| crystal | symmetry | system | functional | remark | result |
|---|---|---|---|---|---|
| NH$_2$(ads) on clean Ru(10$\bar{1}$0) | - | coverage 1.09 per nm², intact | vdW-DF2 | - | shortest adsorbate–surface N–Ru distance 2.15 Å |
| amorphous 3:2:1 indium-gallium-zinc oxide | - | O atom (neighbours Ga at 1.82 Å (which has 5 O), Zn at 1.91 Å (4 O), Zn at 1.93 Å (5 O)), defect-free, quenched sample 4 | LAK ΔSCF on r²SCAN geometries | not checked against measurements; a learned potential made the glass | O 1s core-level shift (CLS) from the mean O binding energy in the pristine film -0.12 eV |
| Ge(100)-(2×1), with one OH and one H on each dimer, and every OH on the same side of the row | - | etch step (*Ge)2(*GeH)Ge(OH) + HBr(g) → (*Ge)2GeBr(OH) + *GeH2 (HBr breaking the Ge-Ge dimer bond), at the Ge that starts bonded to O at 1.80, Ge at 2.44, Ge at 2.45 and Ge at 2.51 Å, whose 2.51 Å bond breaks, 1.28 nm² cell | transition-state theory on r²SCAN+rVV10 | this method missed its lab check on barriers; a higher saddle may lie on the way | log10 of the elementary-step rate per free surface site in s⁻¹ from the gas at p = 1 Torr and T = 250 °C -3.6; log10 of the elementary-step rate per free surface site in s⁻¹ from the gas at p = 1 Torr and T = 600 °C -1.0 |
| CoSi$_2$ | - | open step edge parallel to [11$\bar{2}$] between (111) terraces, fluorite structure, unreconstructed, terrace ending in a whole Si-Co-Si layer, one layer high, from the vicinal (597) surface with terraces 13.2 Å wide, third lowest-energy edge termination in PBEsol at midway chemical potentials, whose least coordinated atom is Co with 4 neighbours, with 1 fewer Si atom per period than the crystal and its terraces would have | RPBE on rescaled PBEsol geometries | the same calculation in r2SCAN+rVV10 missed its lab check | step formation energy per period at chemical potentials midway between the elemental limits 1698 meV; step line energy at the midpoint of the chemical potential range bounded by the pure elements 257.5 meV/Å; formation energy per step period at the chemical potential of elemental cobalt 1380 meV; formation energy per step period at the chemical potential of elemental silicon 2016 meV |
| ZrN | No. 225 | vacancy-mediated Fe diffusion, on N's site, paired with a vacancy of N | DFT-r2SCAN | this method missed its lab check | extrinsic diffusion activation energy (fixed vacancy concentration) 2.79 eV |
| H_ad on free-standing ML BiOCl | - | - | rev-vdW-DF2 | the same atoms are lower as another defect; such values missed their lab check | (0/1-) thermodynamic transition level above the valence band edge 1.47 eV; (0/1-) thermodynamic transition level below the conduction band edge 1.28 eV; position of the 0/-1 defect transition level relative to E$_{vac}$ -6.19 eV |
| HfSiO$_4$ | No. 141 | $\mathrm{B_{Si}}$–$\mathrm{B_{Si}}$ center, charge -1, spin 1/2, about C1 symmetry, nucleus: B with 4 O at 1.50 to 1.51 Å, part of the defect, 3.53 Å from the atom with the most spin | DFT-HSE06 | this charge is never the stable one; in a test radical the isotropic part was over 25% off the all-electron value | a$_{iso}$(¹¹B) -0.72 MHz; dipolar hyperfine coupling T of ¹¹B (A∥ = a$_{iso}$ + 2T) 0.54 MHz |
| methyl-terminated OSG (SiCOH) with Me/Si ≈ 0.33 (Si$_{30}$C$_{10}$O$_{55}$H$_{30}$ cell) | - | reaction Si-CH3 + HBr → Si-Br + CH4 of one molecule with one Si-CH3 bond, at one 1.84 Å bond picked for a low product, with the attacked Si bonded to 3 O and 1 C, and the leaving C to 3 H and 1 Si at angles of 111°, 111° and 111° to the bond, at the transition state | r²SCAN+rVV10 | the glass is a bond-switching model | QTAIM charge of the attacked Si center 3.16 e; Bader charge on the leaving C atom -0.29 e; Bader charge of the bromine from the molecule -0.68 e; Bader charge of the transferred hydrogen -0.07 e |
| alpha-quartz SiO$_2$ | No. 154 | $\mathrm{Zr_{Si}}$–$\mathrm{O_{i}}$ center, net spin 2 μB at charge +2 and 1 μB at charge +1 | DFT-HSE06 | it has rearranged away from the named sites; one vibration describes it poorly; from an extrapolated curve; such values missed their lab check | HR factor, q = +2, starting at the q = +1 geometry 75 |
| bare hexagonal La$_2$O$_3$(0001) | - | etch step *La + *OH + HBr(g) → *La-Br + H2O(g) (HBr turning OH into H2O; once the site has reacted with 1 HBr), 1.20 nm² cell | RPBE//r²SCAN+rVV10 | not checked against measurements; other bonds change too | E(separated products) − E(separated reactants) at the best site found -0.43 eV |
| WOF$_4$ + GeH$_3$ → WOF$_3$ + GeH$_3$F (abstraction, gas phase) | - | - | ωB97M-V//ωB97X-D3(BJ) | this method missed its lab check on transition metals' reaction enthalpies; strong spin-orbit coupling is left out | ΔH$_{rxn}$ at 298 K 1.4 kJ mol⁻¹; Gibbs free energy of reaction at 100 °C and 1 bar -10.3 kJ mol⁻¹; Gibbs free energy of reaction at 200 °C and 1 bar -12.9 kJ mol⁻¹; Gibbs free energy of reaction at 300 °C and 1 bar -15.5 kJ mol⁻¹; Gibbs free energy of reaction at 400 °C and 1 bar -17.9 kJ mol⁻¹ |
| amorphous InGaZnO$_4$ generated with a cooling rate of 270 K/ps | - | O atom (bonded to 1 Ga and 3 Zn; 2.98 Å from the defect) at interstitial H (charge -1; as a hydroxyl; nearest metals Zn at 2.3 Å, Zn at 2.4 Å, In at 3.0 Å, Ga at 3.0 Å and In at 3.0 Å) | LAK on r²SCAN geometries | such values missed their lab check; a learned potential made the glass; metals trap two of the electrons, and in HSE06 such forms are almost never as stable as charge +1 | ¹⁷O quadrupole coupling constant (C_Q) 1.84 MHz |
| (111)-oriented silicon with its outermost atoms capped 1:1 by CH$_3$ | - | Xe atom (no bond to the surface) of reacted XeF2 (split into Xe (with no bond to the surface), CH3F (with CH3 from the slab, with no bond to the surface) and F (on Si)), coverage 0.87 per nm² | HSE06 ΔSCF on r²SCAN+rVV10 geometries | not checked against measurements; other products may be lower | Xe 3d5/2 BE shift from Xe with 2 bonded F neighbors in XeF$_2$ vapor -4.53 eV |
| SiH$_3$Cl* → SiH$_2$Cl* + H* step on CsCl-type RuSi(110) with Ru/Si termination and a CO precoverage of 6.2 nm⁻² | - | 0.97 nm² cell | rev-vdW-DF2 | - | d(Si–H) at the transition state for the bond being cleaved 3.25 Å; magnitude of the TS imaginary frequency with the slab atoms held fixed 406 cm^-1; Q$_{ads}$^TS (Bader, net) -0.31 e; ΔE$_{ZPE}$‡ for the forward reaction -0.05 eV |
| a-HfO$_2$-coated a-In$_3$GaZn$_2$O$_8$ | - | added O atom (bonded to 3 Hf at 2.08 to 2.27 Å; 2.7 Å into the amorphous HfO2 from the interface) at interstitial O (charge -2; 2.7 Å into the amorphous HfO2 from the interface) in a stack | HSE06 ΔSCF | atoms' shifts narrowly missed their lab check; one small model of the interface; includes a wider rearrangement of the stack; atoms move off their sites | O 1s BE shift (reference: mean peak position inside the amorphous HfO$_2$, defect absent) -0.52 eV |
| reaction intermediate for cleavage of the Ga–N bond in GaCl$_2$(H$_2$O)-NHGa(OH)$_2$(H$_2$O) (GaN cluster model) by HF in aqueous solution | - | 3 further explicit waters, etchant at 1 mol/L, a path on which the metal first binds the new group; at this point: with the bond whole and a new group other than water on the metal | ωB97M-V/SMD//B3LYP-D4 | - | Wiberg bond index of the Ga–N bond to the leaving group 0.56; partial charge on the central Ga from IAO population analysis 1.10 e; net atomic charge of the leaving N from IAO population analysis -0.95 e; Ga-F Wiberg bond order (new bond) 0.53 |